LiNbO3-type MgTiO3 [R3c], Ti vacancy by r2SCAN with HSE06 band edges (remark: further charges may be stable) -> number of unpaired electrons in the +4 charge state 0.00, number of unpaired electrons in the +3 charge state 1, number of unpaired electrons in the +1 charge state 1, number of unpaired electrons in the 0 charge state 0.00, number of unpaired electrons in the -3 charge state 1, number of unpaired electrons in the -4 charge state 0.00